Simulation summary

| crystal | symmetry | case | functional | remark | result |
|---|---|---|---|---|---|
| second transition state in the aqueous cleavage of the Si-C bond of Si(OSiH3)(OH)2-CH3 (a cluster model of a low-k organosilicate) by HF with H3O⁺ | - | 3 further explicit waters, etchant at 1 mol/L, its parts already together, associative path; at this point: Si-C breaks and 2 H transfers | ωB97M-V/SMD//B3LYP-D4 | - | Si-C Wiberg bond order (bond to the leaving group) 0.46; intrinsic atomic orbital charge on the central Si 1.89 e; intrinsic atomic orbital charge on the leaving C -0.88 e |
| XeF2 adsorbed on α-cristobalite SiO2(101) with 4.9 F per nm² | - | coverage 0.61 per nm², intact | r2SCAN+rVV10 | - | shortest nonbonded distance from adsorbate F to surface Si 3.13 Å; largest change in Xe-F bond length on adsorption 0.025 Å |
| HfO2 (amorphous, 6.7 surface OH per nm²) | - | surface Hf atom (bonded to 6 O, and to Cl of the adsorbate; 3.3 Å below the adsorbate-free surface's top heavy atom) beside intact adsorbed GaCl3, adsorbate coverage of 0.84 per nm² | r2SCAN ΔSCF on r2SCAN+rVV10 geometries | its lab check passed, but had no case like this; one small patch, and a learned potential made the glass; a bond of the surface opens; less sure for a transition metal in a compound | core-level Hf 4f7/2 binding-energy shift (relative to the substrate's own line) 0.30 eV; initial-state part of the Hf 4f7/2 shift (relative to the substrate's own line) 0.28 eV; final-state (screening) part of the Hf 4f7/2 shift (relative to the substrate's own line) 0.02 eV |
| reaction 1/2 [CoCl2]2(g) + 5/6 Si3H8(g) → CoSi2(s) + 1/2 SiCl4(g) + 10/3 H2(g) | - | - | optB88-vdW//rev-vdW-DF2 | this method missed its lab check, putting depositions too far uphill | electronic reaction energy -3.80 eV; reaction free energy with each gas at 1 bar (200 °C) -4.77 eV; reaction free energy with each gas at 1 bar (300 °C) -4.95 eV; reaction free energy with each gas at 1 bar (400 °C) -5.13 eV |
| N2 O1 Si2 | - | primary O recoil, sinoite-type, a > b > c, coordinated by 2 Si, 200-atom cell, T = 0 K, initial velocity along [-0.15 1 0.99], 64° from a bond vector toward a neighbor, aimed to miss the O atom 3.3 Å ahead by 0.7 Å, one run at a recoil energy of 15.7 eV | r2SCAN molecular dynamics | - | distance of the struck atom from its site (at 28.48 fs) 2.48 Å; distance of the struck atom from its site (at 41.82 fs) 2.91 Å; distance of the struck atom from its site (at 62.89 fs) 3.39 Å; distance of the struck atom from its site (at 93.68 fs) 3.16 Å; distance of the struck atom from its site (at 138.55 fs) 2.82 Å; distance of the struck atom from its site (at 209.64 fs) 2.67 Å |
| orthorhombic NiSi (nickel silicide) | Pnma | Ir diffusion via vacancies, Ni-substitutional, in a pair with V_Ni, axes chosen so that c > a > b | PBEsol on r2SCAN geometries | not checked against measurements | solute-vacancy binding energy (positive if they attract) 0.11 eV |
| oxygen vacancy near the a-HfO2/a-In3GaZn2O8 interface | - | within non-crystalline HfO2, 0.1 Å from interface no. 1 | r2SCAN meta-GGA | one site in one model; one charge is only metastable; the defect moves or rebonds away from this site; a lower structure may be missing; the same calculation in HSE06 missed its lab check | transition level above valence band of amorphous In3GaZn2O8 (+2/0) 2.01 eV |
| bare hexagonal La2O3(0001) | - | reaction La* + 3 CH3COOH(g) → La vacancy holding 3 H + La(CH3COO)3(g) at a top La atom (originally bonded to 6 O), 1.20 nm² cell | HSE06-D3(BJ)//r2SCAN+rVV10 | r2SCAN+rVV10 missed its lab check on which materials etch | overall reaction energy per atom removed -1.28 eV |
| amorphous In-Ga-Zn oxide (In:Ga:Zn = 1:4:1) | - | In atom (neighbours O at 2.10, 2.12, 2.13, 2.15, 2.18 and 2.47 Å; nearest metal Ga at 3.04 Å), defect-free, quenched sample 8 | r2SCAN meta-GGA | not checked against measurements; a learned potential made the glass | initial-state In 1s binding-energy shift (relative to its element's mean in the defect-free film) -0.26 eV |
| gas-phase dissociation Sc(NH2)(OEt)2 → Sc(OEt)2 + NH2 | - | - | ωB97M-V//ωB97X-D3(BJ) | not checked against measurements | bond dissociation energy at 0 K 4.26 eV |
| cubic GaAs | - | Si–vacancy complex (Si_As–V_As), total spin moment of 1 μB in the +1 charge state and 0 μB in the 0 charge state | DD-r2SCAN | one charge is never the lowest (negative U) | mass-weighted displacement ΔQ between the charge states (+1/0) 9.24 amu^½ Å; largest displacement of an atom between the charge states (+1/0) 0.83 Å |
| monoclinic ZrO2 | P2_1/c | Ga–N complex (Ga_Zr–N_O), charge +1, spin 1/2, on the O site with 3 Zr at a mean 2.09 Å, about C1 symmetry, nucleus: Zr with 7 O at 2.01 to 2.38 Å and 1 N at 2.95 Å, 2.95 Å from the atom with the most spin | r2SCAN on HSE06 geometries | this charge is never the stable one | quadrupole coupling eQVzz/h of ⁹¹Zr -38.1 MHz; net spin on the atom (in its Voronoi cell) 0.005 electrons |